DFT results

With r2SCAN+rVV10, we obtain for a B atom (bonded to 3 H, and to N and 2 Ti of the surface) of intact adsorbed BH3 on bare, unpassivated (100) TiN (0.86 nm⁻² coverage) a min. B-H bond distance of 1.22 angstrom, a longest B-H bond distance of 1.27 angstrom, a bond length between adsorbate B and surface N of 1.54 angstrom, a bond length between adsorbate B and surface Ti of 2.51 angstrom and a height h above the top non-H atom of the adsorbate-free slab of 1.5 angstrom.